{"compound": "CeCu2Si2", "system": "(100) film, about 8 Å thick, with Y for the outermost Ce", "method": "PBEsol+SOC", "work function φ [eV]": 4.3}
{"compound": "tetragonal PdCo5", "space_group": "P4/mmm", "method": "DFT-PBEsol", "net magnetic moment μ [μB/atom]": 1.4}
{"compound": "triclinic IrLi3O4", "space_group": "P-1", "method": "M06-SX", "remark": "doubtful", "calculated largest energy gap near the Fermi level [eV]": 2.623}
{"compound": "Dion–Jacobson Nb2BiCsO7", "method": "DFT-HSE06", "calculated largest energy gap near the Fermi level [eV]": 4.018, "calculated occupied-unoccupied gap [eV]": 4.018}
{"compound": "monoclinic TiTl2Cl2Br4", "space_group": "C2/m", "method": "r2SCAN+rVV10+SOC", "calculated bandgap [eV]": 1.8}
{"compound": "tetragonal RhCa2(100) slab", "space_group": "I4/mcm", "system": "slab thickness = 10.4 Å", "method": "DFT-HSE06", "work function φ [eV]": 2.6}
{"compound": "tetragonal Au4Ti3", "space_group": "I4/mmm", "method": "DFT-r2SCAN", "volume per atom [A^3/atom]": 17}
{"compound": "layered NbLiO2", "system": "Se-for-O substitution (Se_O), 25% Se substitution", "method": "DFT-HSE06", "calculated largest energy gap near the Fermi level [eV]": 1.419, "calculated occupied-unoccupied gap [eV]": 1.419}
{"compound": "CuIrRu", "system": "(101) surface slab, thickness ≈ 10 Å, Ni substituted for the outermost Cu", "method": "DFT-r2SCAN", "work function φ [eV]": 4.7}
{"compound": "tetragonal In2AuNi2(100) slab", "space_group": "P4/mbm", "system": "slab thickness = 13.7 Å", "method": "MACE-MPA-0 (machine-learned potential)", "E_surf [J/m²]": 1.2}
{"compound": "monoclinic Ga2TiF8", "space_group": "C2/m", "method": "PET-MAD-S 1.6 (machine-learned potential)", "volume per atom [A^3/atom]": 13}
{"compound": "In4AsSb3", "space_group": "P-1", "system": "neutral In-on-Sb antisite (site 1 of 2), 32-atom cell, from the pure elements", "method": "SevenNet-l3i5 (machine-learned potential)", "remark": "doubtful", "defect formation energy [eV]": -0.4}
{"compound": "orthorhombic ordered Ga0.4Al0.6P0.6Sb0.4", "space_group": "Imm2", "method": "HSEsol", "calculated direct band gap [eV]": 1.474}
{"compound": "orthorhombic CuRhTi6", "space_group": "Fmmm", "system": "Ag-for-Cu substitution (Ag_Cu), 1 of 4 replaced", "method": "r2SCAN+rVV10", "electronic DOS in a window of about ±0.4 eV centered on the Fermi energy [states/eV per atom]": 0.995}
{"compound": "trigonal In3Ag3Ni4", "space_group": "P-3m1", "system": "Ga-for-In substitution (Ga_In) (11-fold site), 1 of 9 replaced", "method": "DFT (LDA)", "remark": "doubtful: it includes the strain energy of another functional's geometry", "ΔE_sub [eV]": -0.1}
{"compound": "orthorhombic FeBiO3", "method": "r2SCAN+rVV10", "remark": "not the ground state", "net magnetic moment μ [μB/atom]": 1.0, "measured": "FeBiO3 (perovskite): saturation moment per atom 0.01 μB (in a saturating field, 5 K, weak ferromagnetism of canted antiferromagnet, epitaxial film, SQUID magnetometry)"}
{"compound": "tetragonal Ni2LaSi2", "space_group": "P4/nmm", "system": "neutral Si antisite on the Ni site (Si_Ni) (4-fold site), relative to the pure elements, supercell of 30 atoms", "method": "DFT-PBEsol", "defect formation energy [eV]": 0.0}
{"compound": "Mg3Zn4S2Se5", "space_group": "R3m", "system": "Sb substituting for S (next to 4 Zn), 1 in 6", "method": "r2SCAN+rVV10", "remark": "doubtful: it includes the strain energy of another functional's geometry", "ΔE_sub [eV]": 2.9}
{"compound": "tetragonal ZnAuY2", "space_group": "P4/mmm", "system": "neutral missing Au atom (v_Au), relative to the pure elements, supercell of 32 atoms", "method": "DFT (LDA)", "remark": "doubtful: it includes the strain energy of another functional's geometry", "defect formation energy [eV]": 2.3}
{"compound": "MgLaYAg", "space_group": "P4mm", "method": "DFT-PBEsol", "electronic DOS in a window of about ±0.4 eV centered on the Fermi energy [states/eV per atom]": 0.997}
{"compound": "orthorhombic TiWNb2O8(100) slab", "space_group": "Cmmm", "system": "slab thickness = 3.4 Å", "method": "DFT-PBEsol", "work function φ [eV]": 5.5}
{"compound": "monoclinic CuLaCaTe3(010) slab", "space_group": "P21/m", "system": "slab thickness = 8.6 Å", "method": "HSE03", "remark": "doubtful: it includes the strain energy of another functional's geometry", "E_surf [J/m²]": 0.5}
{"compound": "PtIn2", "space_group": "Fm-3m", "system": "Ga substituting for In, 3.85% Ga", "method": "DFT-r2SCAN", "cell parameter a [Å]": 6.387, "mean dopant-site bond length (CN = 4) [Å]": 2.652, "relative change in volume per atom [%]": -0.784}
{"compound": "trigonal SnAuPd2Sb", "space_group": "P3m1", "system": "Pb-for-Sn substitution (Pb_Sn), 1 of 6 replaced", "method": "PET-OMat-S (machine-learned potential)", "ΔE_sub [eV]": 0.7}